First-principles data

When PaMn2 [Fd-3m, #227] is calculated with r²SCAN, the intermediate-to-maximum principal plasma frequency ratio is 1, the flat-surface absorptance averaged over the solar spectrum is 34 %, the visible light transmittance of a film 10 nm thick is 14 %, the plasmonic quality factor −ε1/ε2 at 633 nm is 0.24, the 633 nm reflectivity is 67 % and the polarised reflectance contrast ΔR at 633 nm is 0 points.

When ScGaNb2O8 [P2, #3] is calculated with r²SCAN with the gap of HSE06, with independent particles, the film extinction coefficient at 193 nm is 1.31 and the optical constant n of the film at a wavelength of 193 nm is 2.77.

We ran r²SCAN on BaNb3O8 [Amm2, #38] and found that its polarised reflectance contrast ΔR at 633 nm is 3 points, its mean interband contribution to Im ε between 800 and 2500 nm is 3.7, its ⟨σ_abs⟩/V over the 700–1350 nm band for a small sphere in H₂O is 19.8 μm² per μm³ and its ⟨σ_abs⟩/V over the 400–700 nm band for a small sphere in H₂O is 1.4 μm² per μm³.

When a (101)-oriented ZnSnAs2 surface [P-42c, #112] is calculated with r²SCAN+rVV10, the E_surf is 0.9 J/m².

When LiC8 [P6/mmm] is calculated with r²SCAN, the incompressibility is 154 GPa.

We ran r²SCAN+U on Na3SrFe2(PO4)3 [C2/c, #15] and found that its net magnetic moment μ is 0.0 Bohr magnetons per atom.

When a (30-1)-oriented Cd2Si2AsP3 surface [C2, #5] is calculated with r²SCAN, the E_surf is 0.8 J/m².

We ran Boltzmann equation in r²SCAN+U on delafossite CuAlO2 [R-3m, #166] (temperature: 300, grain: 20) and found that its directionally averaged κL at room temperature (BTE, r2SCAN+U) is 60.27 W m⁻¹ K⁻¹, its lowest directional κL at room temperature (r2SCAN+U, phonon BTE) is 55.57 W m⁻¹ K⁻¹, its lattice thermal conductivity anisotropy κ_max/κ_min at room temperature (r2SCAN+U, BTE) is 1.25, its mean relative phonon linewidth at room temperature (BTE, r2SCAN+U) is 1.92 %, its κC/(κP + κC) at room temperature (r2SCAN+U phonon BTE) is 0.28 % and its average κ_lat (r2SCAN+U, 300 K, grain size 20 nm) is 16.6 W m⁻¹ K⁻¹. Measurements on CuAlO2 (R-3m) find a thermal conductivity of 3.5 W/(m K) (delafossite, 298 K, bulk material).

When Na2CuO2 [Immm] (temperature: 300) is calculated with Boltzmann equation in PET-OMat, on a structure that the potential relaxed and DFT didn't, the mode-averaged relative phonon linewidth ⟨Γ/ω⟩ (MLFF + BTE, 300 K) is 3.53 %, the coherence (tunnelling) conductivity normalised to total κL at room temperature (BTE, MLIP force constants) is 2.66 %, the fraction of the scattering of heat-carrying phonons arising from four-phonon (4ph) processes at room temperature in a Boltzmann transport calculation with a machine learning interatomic potential (MLIP) is 13.4 % and the thermal-conductivity-weighted median phonon mean free path at room temperature from the BTE with a machine-learning interatomic potential is 19.3 nm.

When Ti2CO [R-3m, #166] is calculated with r²SCAN, the minimum over directions of the r2SCAN phonon-limited resistivity ρ at room temperature is 11.82 μΩ-cm, the ρ_max/ρ_min over crystal directions in r2SCAN is 3.44, the resistivity due to phonon scattering at 77 K, calculated with Ziman's formula is 0.81 μΩ-cm, the phonon-limited (1/ρ)(dρ/dT) at room temperature from r2SCAN is 0.455 % per K, the Drude momentum relaxation time at room temperature calculated with r²SCAN is 9.6 fs and the r2SCAN plasma frequency is 5.74 eV.

When Mn4Al4Si3 [I4/mmm, #139] is calculated with r²SCAN, the density is 5.11 g/cm³, the E_compound − E_competing phases is 71 meV atom⁻¹, the energy of cohesion is 4.00 eV per atom and the DOS(EF) is 0.18 per eV per atom.

When Cd3Zn5Br16 [P2/m, #10] is calculated with Boltzmann equation in r²SCAN+rVV10, the r2SCAN+vdW average phonon linewidth-to-frequency ratio at room temperature is 10.4 %.

When Sc3BiSb2 [Cmcm, #63] is calculated with the Boltzmann equation for a metal (r²SCAN, scaled by Ziman's formula, with PBEsol's spin-orbit correction), the phonon-limited resistivity at 77 K from the Ziman formula (r2SCAN, including any spin-orbit correction) is 3.96 μΩ-cm.

We ran r²SCAN on Cr4Ti5GeO18 [P1, #1] and found that its lowest Γ-point optical vibrational wavenumber is 136 cm^-1.

When the (11-22) surface of LaGa2 [P6/mmm] is calculated with r²SCAN, the E_surf is 1.1 J/m².

We ran r²SCAN+rVV10 on PbPtO3 [R-3, #148] and found that its shear modulus G is 26.8 GPa and its Young's modulus E is 67.6 GPa.

When Ca3YO4 [Cmmm, #65] is calculated with r²SCAN, the polarised reflectance contrast ΔR at 633 nm is 40 points, the mean interband contribution to Im ε between 800 and 2500 nm is 0.6, the ⟨σ_abs⟩/V over the 700–1350 nm band for a small sphere in H₂O is 53.0 μm² per μm³ and the ⟨σ_abs⟩/V over the 400–700 nm band for a small sphere in H₂O is 9.3 μm² per μm³.

When Lu3Sb2Te3 [I4/mmm, #139] is calculated with r²SCAN+rVV10, the volume per atom is 28 Å^3/atom.

We ran r²SCAN on CaIr6Si4 [P-6m2] and found that its ΔHf is -0.8 eV per atom.

When CuNi3O4 [P4122] is calculated with r²SCAN+U+rVV10, the incompressibility is 206 GPa.

We ran isotropic Eliashberg theory in r²SCAN on Li2ScTiB6 [P-6m2, #187] and found that its r2SCAN-based critical temperature within the isotropic Migdal–Eliashberg formalism is 2.4 K.

When La2Hf2O5S2 [I4/mmm, #139] is calculated with Boltzmann equation in r²SCAN, the fraction of the phonon thermal conductivity carried by interband tunneling at room temperature (r2SCAN BTE) is 2.64 %, the κL anisotropy (max/min) at room temperature from the r²SCAN phonon BTE is 2.45, the smallest principal value of the lattice thermal conductivity tensor at room temperature from the Boltzmann transport equation with r²SCAN is 4.86 W m⁻¹ K⁻¹, the mean relative phonon linewidth at room temperature (BTE, r2SCAN) is 1.62 % and the average κL (r2SCAN, 300 K) is 9.6 W m⁻¹ K⁻¹.

We ran r²SCAN on Mg2Cu2SnGe [P-4m2, #115] and found that its volume per atom is 18 Å^3/atom.

When a (113)-oriented RbCu2SiS2F3 surface [P-4, #81] is calculated with r²SCAN, the E_surf is 0.2 J/m².